Calculated properties

- MnFeNi6 (P4/mmm, no. 123), biaxial ε∥ = +1.6%, (001) plane: DFT-LDA lattice strain Δd/d0 of the (001) planes -1.922 %
- ordered MgSe0.8Te0.2 (I-4m2, no. 119): DFT (PBEsol) (remark: without LO-TO splitting) highest optical phonon frequency at Γ 317 cm^-1
- CsCdF2I (Pmmm), +1% biaxial strain in the (001) plane: DFT (PBEsol) directionally averaged hole effective mass (harmonic mean) 0.733 m_0
- MgMn2Se4 (Fd-3m): LDA (VWN) (remark: doubtful) near-Fermi-level density of states (DOS, window half-width ≈ 0.4 eV) 0.832 states/eV per atom, spin polarization P close to the Fermi level -60.34 %
- CdZnS2 (P63mc), +2% biaxial strain in the (10-10) plane, other dimensions held: MACE-MPA-0+D3(BJ) (machine-learned potential) strain energy per atom 8.141 meV/atom, avg. in-plane stress (+ = tension) 2.782 GPa
- cadmium telluride, at a pressure of 1 GPa: HSE06@PBE computed band gap 1.52 eV; vs observed: CdTe (β, F-43m) at ambient pressure: band gap = 1.44 eV (300 K)
- ordered W0.5Mo0.5O3, nanosheet, in-plane uniaxial ε = -2%, ⊥ shortest lattice translation: DFT (PBEsol) (remark: doubtful) conduction band minimum below the vacuum level 7.88 eV
- Sn2SSe3 (P-3m1), at 1 GPa: HSE06@PBE computed minimum direct energy gap 1.596 eV